| compound | space group | case | theory | remark | result |
|---|---|---|---|---|---|
| Na2CN2 | C2/m | (20-1) surface, ending in N over Na | r2SCAN | - | out-of-plane displacement of outer nitrogen atoms (positive away from the slab centre) -0.05 Å |
| NaBa4Sb3O12 | Im-3m | (310) surface, ending in O (out of 3 O) over O and, on the other side, ending in 2 O (out of 3 O) over Ba2Sb2O2 | r2SCAN | - | γ_avg 1.26 J m-2; mean direction-averaged surface stress (tensile positive) 0.6 N/m |
| (110) Cu2BS3 surface | #9 | top layer CuS, then CuS and S | r2SCAN | - | WF 5.36 eV |
| CrTi2S6 | C2/m | (40-1) surface, ending in S over Cr and, on the other side, ending in S over Ti | r2SCAN+rVV10 | - | γ_avg 0.40 J m-2; mean direction-averaged surface stress (tensile positive) 0.2 N/m |
| Cs2Li3I5 | C2/m | (001) surface, ending in half a plane of Li over I | r2SCAN+rVV10 | - | out-of-plane displacement of outer lithium atoms (positive away from the slab centre) -0.57 Å |
| monoclinic Ga2O3 | - | C–vacancy defect pair (C(O)–V(O)) | HSE06 | C_O–v_O(+6) may not be converged; the host may rearrange around C_O–v_O(+6); C_O(+5) may not be converged | binding energy of the complex for Fermi level at the host's own trapped hole's level (positive = bound) -2.25 eV |
| monoclinic HfO2 | P21/c | Sn on Hf's site next to Sr on Hf's site | r2SCAN | - | minimum computed energy of the pair at 4.54 Å relative to the pair at its shortest separation (total charge -2) 0.17 eV |
| (001) IrP3O9 surface | #2 | top layer half a plane of Ir, then O | r2SCAN | - | surface energy 1.21 J m-2 |